At the ωB97M(2)//PBE0-D3(BJ) level, the gas-phase reaction BCl2(NEtMe) → BHCl2 + MeN=CHMe (remark: not checked against measurements) shows an activation enthalpy at 298 K (one step) of 248.1 kJ/mol.

According to ωB97M-V//ωB97X-D3(BJ), the gas-phase electron-impact dissociative ionization Fe(PF$_3$)$_3$ + e⁻ → PF$_3$⁺ + Fe(PF$_3$)$_2$ + 2e⁻ (remark: not checked against measurements) has a thermochemical threshold energy at 0 K of 12.88 eV.

According to PBEsol + Boltzmann transport with a constant mean free path, tetragonal bismuth palladium oxide (Bi$_2$PdO$_4$) (space group I4cm) (cell and coordinates from the r²SCAN meta-GGA) (remark: the same calculation in r2SCAN missed its lab check; it has a gap, or nearly one, in some functional, so may be no metal) has an ordinary weak-field Hall coefficient at 295 K (negative if electron-like) (field along a) of 9.43 ×10⁻¹⁰ m³/C, an ordinary weak-field Hall coefficient at 295 K (negative if electron-like) (field along c) of -36.8 ×10⁻¹⁰ m³/C and an ordinary weak-field Hall coefficient at 295 K (negative if electron-like) (averaged over directions) of -5.96 ×10⁻¹⁰ m³/C.

At the CCSD(T)//ωB97X-D3(BJ) level, the gas-phase ion-pair formation e⁻ + SnMeEt → SnMe⁺ + C2H5⁻ + e⁻ (remark: not checked against measurements) shows a thermochemical threshold energy at 0 K of 9.20 eV.

According to PBE0-D3(BJ)//ωB97X-D3(BJ), the electron-induced dipolar dissociation of gaseous CrO$_2$Br into Br⁻ and CrO$_2$⁺ (remark: not checked against measurements) has a thermochemical threshold energy at 0 K of 9.57 eV.

According to PBE0-D3(BJ)//ωB97X-D3(BJ), the reactant complex of the gas-phase abstraction Ni(tmeda)Cl2 + CH3 → Ni(tmeda)Cl + CH3Cl (doublet; tmeda: tetramethylethylenediamine) (remark: not checked against measurements; spin-contaminated) has an enthalpy at 298 K relative to the separated reactants of -53.4 kJ/mol.

According to r2SCAN+rVV10//rev-vdW-DF2, cyclo[C(CH$_2$CH$_3$)CCHCHCH]* + * → cyclo[C(CHCH$_3$)CCHCHCH]* + H* over Ru(10-15) (remark: not checked against measurements) has a reaction energy (each species adsorbed separately) of -0.35 eV.

At the HSE06 (relaxed in HSE06) + transition-state theory with r2SCAN prefactors level, vacancy–hydrogen complex with two H in one V_O in low-density amorphous InGaZnO$_4$ (5.53 g/cm³) (mean across sites) (remark: a learned potential made the glass; not checked against measurements) shows a log10 of the lowest-barrier hop's rate per second (charge 0, from two H on metals to H2, at 100 °C) of -5.6, a log10 of the lowest-barrier hop's rate per second (charge 0, from two H on metals to H2, at 250 °C) of -0.1 and a log10 of the lowest-barrier hop's rate per second (charge 0, from two H on metals to H2, at 400 °C) of 2.9.

At the r2SCAN level, an O atom (bonded to 4 In; 3.70 Å from the defect) at interstitial H (charge +1; as a hydroxyl; nearest metals Ga at 2.7 Å, In at 2.8 Å, In at 2.8 Å, In at 2.8 Å and Zn at 2.9 Å) in a-In–Ga–Zn–O with cation ratio In:Ga:Zn = 3:1:2 (remark: such values missed their lab check; a learned potential made the glass; includes a lasting rearrangement of the glass) shows a quadrupole coupling C_Q of ¹⁷O of -3.28 MHz and a field-gradient asymmetry η of 0.35.

At the ωB97M-V//ωB97X-D3(BJ) level, CrF$_2$⁺ formation from gas-phase CrF$_3$ (e⁻ + CrF$_3$ → CrF$_2$⁺ + F + 2e⁻) (remark: not checked against measurements) shows a thermochemical threshold energy at 0 K of 14.32 eV.

At the HSE06 on r2SCAN geometries level, an O atom (bonded to 2 In, 1 Ga and 1 Zn; 3.00 Å from the defect) at interstitial H (charge +1; as a hydroxyl; nearest metals Ga at 2.3 Å, Zn at 2.6 Å, Ga at 2.9 Å, In at 3.1 Å and Ga at 3.2 Å) in amorphous In-Ga-Zn oxide (In:Ga:Zn = 2:2:1) (remark: such values missed their lab check; a learned potential made the glass; includes a lasting rearrangement of the glass) shows a quadrupole coupling C_Q of ¹⁷O of -2.63 MHz.

At the harmonic transition-state theory on RPBE//rev-vdW-DF2 level, the reaction CH2CCCCH* → CHCCCCH* + H* on Mo(110) shows a log10 of the forward rate constant in s⁻¹ (200 °C) of 6.8, a log10 of the forward rate constant in s⁻¹ (300 °C) of 7.8, a log10 of the forward rate constant in s⁻¹ (400 °C) of 8.5 and a log10 of the backward rate constant in s⁻¹ (300 °C, per site at unit coverages) of 4.3.

At the binary-encounter-Bethe (BEB) theory on Hartree-Fock orbitals with an ωB97M-V threshold level, gaseous Rh(EtCp)(CO) (name: carbonyl(ethylcyclopentadienyl)rhodium) (remark: not checked against measurements; Hartree-Fock's electronic state may differ from DFT's; a ground state's spin is unsure) shows a peak total electron-impact ionization cross section of 24.0 Å² and an electron energy at the peak of the ionization cross section of 78 eV.

At the ωB97M(2)//PBE0-D3(BJ) level, the gas-phase reaction V(OMe)4 + NH3 → V(NH2)(OMe)3 + MeOH (remark: not checked against measurements; the barrier from the reactants' complex may be much higher) shows an activation enthalpy at 298 K (one step, from separated reactants) of 51.3 kJ/mol.

At the rev-vdW-DF2//r2SCAN+rVV10 level, the removal of one surface atom as SiF4(g) on (101) surface of α-cristobalite SiO$_2$ at an initial F coverage of 4.9 nm⁻², after substitution of 2 F for each of 0.6 O atoms per nm² (1.63 nm² surface cell) (remark: not checked against measurements; an upper bound) shows a removal energy (at the easiest site found, with any ligands taken from the surface) of 4.64 eV.

According to transition-state theory on HSE06-D3(BJ)//r2SCAN+rVV10, the reaction Ge-H* + HfCl4 → Ge-HfCl3* + HCl (ligand exchange on a hydrogen-ended surface) on Ge(111), with one H on each top Ge atom (1.25 nm² cell) (remark: not checked against measurements) has a log10 of the rate of crossing the barrier in s⁻¹ (from the gas at 1 Torr, per free site, 100 °C) of -13.6, a log10 of the rate of crossing the barrier in s⁻¹ (from the gas at 1 Torr, per free site, 200 °C) of -10.4, a log10 of the rate of crossing the barrier in s⁻¹ (from the gas at 1 Torr, per free site, 300 °C) of -8.3, a log10 of the rate of crossing the barrier in s⁻¹ (from the gas at 1 Torr, per free site, 400 °C) of -6.8, a log10 of the rate constant of crossing the barrier in s⁻¹ (from the adsorbed state, 100 °C) of -10.2 and a log10 of the rate constant of crossing the barrier in s⁻¹ (from the adsorbed state, 200 °C) of -5.4.

According to LAK with a full core hole on r2SCAN geometries, the mean spectrum of 8 random O atoms in amorphous indium zinc oxide with an atomic In:Zn ratio of 1:1 (quenched, defect-free, sample ID 3, 1 eV broadening applied, energy calibrant: measured ZnO peak) (remark: not checked against measurements; a learned potential made the glass) has a peak cross-section of the O K-edge absorption (1st of 2 peaks) of 0.96 Mb and a peak cross-section of the O K-edge absorption (2nd of 2 peaks) of 0.79 Mb.

According to transition-state theory on optB88-vdW//r2SCAN+rVV10, the reaction [C5H13O2Si]* + HfCp(NMe2)3 → NMe2* + [C5H13O2Si]Hf(C5H5)(NMe2)2* (HfCp(NMe2)3 = (cyclopentadienyl)tris(dimethylamido)hafnium) at a full inhibitor layer of trimethoxy(propyl)silane (bound by Si(nPr)(OMe)3 + H* → SiC5H13O2* + CH4O; 2.5 per nm²) on amorphous HfO$_2$ with 6.7×10¹⁴ OH/cm² (1.19 nm² supercell, gas pressure 10 Pa) (remark: not checked against measurements; from a constrained structure, not a true saddle; one patch of a glass that a learned potential made; the final products' energy is unknown; with estimated vibrations) has a log10 of the net rate per site in s⁻¹, ignoring competing reactions (150 °C) of -34.0, a log10 of the net rate per site in s⁻¹, ignoring competing reactions (250 °C) of -28.9 and a log10 of the net rate per site in s⁻¹, ignoring competing reactions (350 °C) of -25.4.

According to r2SCAN+rVV10//rev-vdW-DF2, the reaction CHNH* → CH* + NH* on Co/Si-terminated CoSi(100) (remark: the same calculation in rev-vdW-DF2 missed its lab check; the energy of spin polarization is rev-vdW-DF2's; the slab's lower magnetic state isn't used) has an activation barrier from the adsorbed reactant of 1.27 eV.

At the LC-ωPBE-D3(BJ)/SMD//B3LYP-D4 level, Si–N bond rupture upon H$_3$PO$_4$ attack on the silicon nitride model compound Si(OH)$_3$-NH$_2$ in aqueous media (with 3 extra explicit water molecules and 1 M etchant, via an associative route) (remark: this method missed its lab check; ωB97M-V's Si-N barriers are far below those from measured etch rates) shows a Gibbs energy barrier at 25 °C (largest rise from the reactants or any minimum reached first) of 32.2 kJ/mol and a log10 of the Eyring rate per bond in s⁻¹ (25 °C, 1 mol/L of etchant) of 7.2.

At the PBE0-D3(BJ)//ωB97X-D3(BJ) level, the gas-phase dissociative electron attachment e⁻ + Ta(NEt)H3 → TaH3 + NEt⁻ (remark: not checked against measurements) shows a thermochemical threshold energy at 0 K of 6.21 eV.

According to PW6B95-D3(BJ)//ωB97X-D3(BJ), the vapor-phase oxidative addition (OA) step Pt(CH$_3$)$_2$(CO)$_2$ + HCl → PtH(CH$_3$)$_2$Cl(CO)$_2$ (remark: the same calculation in ωB97M-V missed its lab check on transition metals' reaction enthalpies; the path may end in a higher isomer of the product) has a reaction enthalpy at 298 K of 28.9 kJ/mol.

At the r2SCAN+rVV10//rev-vdW-DF2 level, the reaction Rh(acac)(CO)2(g) + 21/2 O3(g) → Rh(s) + 4 CO2(g) + 3 CO(g) + 21/2 O2(g) + 7/2 H2O(g) (acac: acetylacetonate) (remark: this method missed its lab check, putting depositions too far uphill) shows an electronic reaction energy of -37.50 eV, a reaction free energy with each gas at 1 bar (200 °C) of -44.10 eV, a reaction free energy with each gas at 1 bar (300 °C) of -45.46 eV and a reaction free energy with each gas at 1 bar (400 °C) of -46.79 eV.

At the DLPNO-CCSD(T)/CBS//B3LYP-D4 plus ωB97M-V/SMD solvation level, the aq. reaction producing H$_2$O + Si(GeH$_3$)$_2$(SiH$_3$)(OSiH$_2$OH) from H$_2$O$_2$ + Si(GeH$_3$)$_2$(SiH$_3$)(SiH$_2$OH) (1 M undissociated species in pure water, implicit solvent only) (remark: checked against only a few measurements) shows a Gibbs energy of reaction at 25 °C of -509.9 kJ/mol.

At the r2SCAN+rVV10 level, antipolar orthorhombic Pbca HfO$_2$ with 1.56% uncompensated O vacancies on the O sites (Hf$_{32}$O$_{63}$ supercell in its lowest-energy orientation, clamped to the +2% biaxially strained (111) plane of the polar phase) (remark: not checked against measurements) shows an energy relative to the polar Pca21 film of -9.5 meV per formula unit.

At the r2SCAN + Kubo-Greenwood on PBEsol geometries level, randomly distributed substitutional H on N sites in trigonal Ta$_2$N (tantalum heminitride) (space group P-3m1) (concentration 18% on the nitrogen sublattice, 6.1 per 100 sites overall, frozen ions, orientationally averaged) (remark: not checked against measurements) shows a residual resistivity of 76.0 μΩ cm and a residual resistivity per defect concentration of 13 μΩ cm per % of sites.

At the DD-PBE0 on HSE06 geometries level, a pair made of indium at a substitutional site and an oxygen interstitial defect in Si (elemental silicon) (charge 0, spin 1/2, about Cs symmetry, nucleus: Si with 4 Si at 2.35 to 2.37 Å, 3.73 Å from the atom with the most spin, mean of 2 alike) (remark: the isotropic part lacks core polarization) shows an isotropic ²⁹Si hyperfine coupling a of -17.1 MHz and an axial ²⁹Si hyperfine coupling b (A∥ = a + 2b) of -4.38 MHz.

According to PBE0-D3(BJ), the gas-phase reaction Ru(mmp)3 → Ru(mmp)2 + mmp (mmp: 1-methoxy-2-methyl-2-propoxo) (remark: not checked against measurements) has a bond dissociation enthalpy at 298 K of 268.7 kJ/mol and a reaction entropy at 298 K and 1 bar of 236 J/(mol K).

At the HSE06 (relaxed in HSE06) level, a-InGaZnO (In:Ga:Zn = 1:1:2) with one O atom replaced by N (oxygen site, original nearest neighbors: Ga 1.88 Å, Zn 2.02 Å, Zn 2.07 Å, Zn 2.08 Å) (remark: a learned potential made the glass; not checked against measurements, and a related check on crystals missed; one site in one model; may include the glass's own relaxation) shows a transition level below conduction band (+1/0) of 1.61 eV and a transition level above valence band (+1/0) of 1.02 eV.

At the PBEsol level, zinc-doped Hf$_{0.5}$Zr$_{0.5}$O$_2$, monoclinic P21/c polymorph, 3.12% cation-site substitution, 1.56% of O sites vacant as compensation (epitaxially strained to the (001) plane of the polar phase at 0% biaxial strain, in its own lowest-energy orientation, single Zr$_{16}$Hf$_{15}$ZnO$_{63}$ SQS) (remark: not checked against measurements) shows a shortest edge of the pseudocubic cell of 5.033 Å, a middle edge of the pseudocubic cell of 5.236 Å and a longest edge of the pseudocubic cell of 5.279 Å.

According to r2SCAN+rVV10//rev-vdW-DF2, atomic H adsorbed on Ni/Si-terminated NiSi(111) precovered with 1.9 acac per nm² (1.54 nm² cell, acac: acetylacetonate) (remark: the same calculation in rev-vdW-DF2 missed its lab check on clean surfaces) has a formation energy (against H2(g)) of -0.71 eV.

At the r2SCAN with HSE06 band edges level, S on F's site in rutile MgF2 (space group P42/mnm) (remark: the carriers may be the host's own; a charge may not be stable; a further charge may be stable; this method missed its lab check) shows a highest stable charge of 4 e.